Simulation summary

TiMoSi2 (Pmn21); SevenNet-l3i5 (machine-learned potential); B0 170 GPa
ordered CsI0.5Br0.5 (P4/mmm); MS2; volume per atom 45.3 Å³ per atom